Computed values

r2SCAN run on AlNb₂Sb₃ [#115] finished: ρλ product along the least favorable axis = 80.5 ×10⁻¹⁶ Ω m²
r2SCAN run on PdPt₆Rh₅ [#71] finished: ρλ product along the least favorable axis = 7.08 ×10⁻¹⁶ Ω m², current spin polarisation P = -2 %
r2SCAN run on La3Ag9Zn2 [Immm] finished: ρλ product along the least favorable axis = 25.9 ×10⁻¹⁶ Ω m²
r2SCAN run on GdFeSi [P4/nmm] finished: ρλ product along the least favorable axis = 34.3 ×10⁻¹⁶ Ω m², current spin polarisation P = -8 %
r2SCAN run on In₂Pd₃SnY₃ [#38] finished: ρλ product along the least favorable axis = 35.2 ×10⁻¹⁶ Ω m²
r²SCAN+rVV10 run on I₂PY₂ [#164] finished: ρλ product along the least favorable axis = 853 ×10⁻¹⁶ Ω m²
r2SCAN run on La₂Pd₉Sc [#123] finished: ρλ product along the least favorable axis = 36.6 ×10⁻¹⁶ Ω m²
r2SCAN run on Ga₉La₃Ru₂ [#71] finished: ρλ product along the least favorable axis = 62.4 ×10⁻¹⁶ Ω m²
r2SCAN run on Ca₂Ge₂Ir [#12] finished: ρλ product along the least favorable axis = 60.6 ×10⁻¹⁶ Ω m²
r2SCAN run on BiNSr₂Zn [#123] finished: ρλ product along the least favorable axis = 94.7 ×10⁻¹⁶ Ω m²
r2SCAN run on CInTi₃ [#63] finished: ρλ product along the least favorable axis = 39.4 ×10⁻¹⁶ Ω m²
r2SCAN run on Rh5SnB2 [Immm] finished: ρλ product along the least favorable axis = 14.4 ×10⁻¹⁶ Ω m²
r2SCAN run on AgAu₃Ca₂Sn₄ [#115] finished: ρλ product along the least favorable axis = 18.1 ×10⁻¹⁶ Ω m²
r2SCAN run on NiAs-type SeTi [#194] finished: ρλ product along the least favorable axis = 31.5 ×10⁻¹⁶ Ω m²
r²SCAN+rVV10 run on CrHfSe₄ [#10] finished: ρλ product along the least favorable axis = 42.7 ×10⁻¹⁶ Ω m², current spin polarisation P = 17 %
r2SCAN run on Nb₂PdRh₉ [#123] finished: ρλ product along the least favorable axis = 13.2 ×10⁻¹⁶ Ω m²
r2SCAN run on Ba₄Ca₃Sr₅ [#2] finished: ρλ product along the least favorable axis = 193 ×10⁻¹⁶ Ω m², current spin polarisation P = 47 %
r2SCAN run on CuGe₂Ni₅ [#55] finished: ρλ product along the least favorable axis = 18.6 ×10⁻¹⁶ Ω m²
r2SCAN run on AuInPdPt [#47] finished: ρλ product along the least favorable axis = 35.5 ×10⁻¹⁶ Ω m²
r2SCAN run on La8Zn [I4/mmm] finished: ρλ product along the least favorable axis = 18.5 ×10⁻¹⁶ Ω m²
r2SCAN run on Ge₃Ru₃Sc₂Zr [#38] finished: ρλ product along the least favorable axis = 122 ×10⁻¹⁶ Ω m², current spin polarisation P = 4 %
r2SCAN run on Au₅Ge₂Sr₄ [#10] finished: ρλ product along the least favorable axis = 40.3 ×10⁻¹⁶ Ω m²
r2SCAN run on Ga₂RhY₅ [#55] finished: ρλ product along the least favorable axis = 36.7 ×10⁻¹⁶ Ω m²
r2SCAN run on La2Ru2Ga [Cmce] finished: ρλ product along the least favorable axis = 26.1 ×10⁻¹⁶ Ω m²
r2SCAN run on HfRh8 [I4/mmm] finished: ρλ product along the least favorable axis = 9.95 ×10⁻¹⁶ Ω m²
r2SCAN run on As₂InNi₇ [#139] finished: ρλ product along the least favorable axis = 17.1 ×10⁻¹⁶ Ω m²
r2SCAN run on CNbPTi [#164] finished: ρλ product along the least favorable axis = 29.0 ×10⁻¹⁶ Ω m²
r2SCAN run on Ba2MgAu6Si [R-3m] finished: ρλ product along the least favorable axis = 64.2 ×10⁻¹⁶ Ω m²
r2SCAN run on InRh₈Y₃ [#160] finished: ρλ product along the least favorable axis = 19.4 ×10⁻¹⁶ Ω m²
r2SCAN run on P₄Ru₄Zr₃ [#71] finished: ρλ product along the least favorable axis = 35.8 ×10⁻¹⁶ Ω m²
r2SCAN run on Cu₂IrNi₃ [#70] finished: ρλ product along the least favorable axis = 14.6 ×10⁻¹⁶ Ω m², current spin polarisation P = 62 %
r2SCAN run on Mg2PdZn2 [C2/c] finished: ρλ product along the least favorable axis = 15.1 ×10⁻¹⁶ Ω m²